Computed values

Q: What does PBE give for HfTaSiGe (No. 25)?
A: The D_calc is 11.01 g/cm^3, the mean nearest-neighbour distance is 2.668 Å, the a is 3.727 Å, the b is 7.695 Å, the lattice constant c is 4.839 Å and the average distance from the Ta site to its 12 nearest neighbors is 2.924 Å.

Q: What does rev-vdW-DF2 give for TaWS₄ (No. 187)?
A: The D_calc is 7.394 g/cm^3, the mean nearest-neighbour distance is 2.445 Å, the a is 3.250 Å, the lattice constant c is 12.10 Å and the average distance from the S site to its 3 nearest neighbors is 2.445 Å.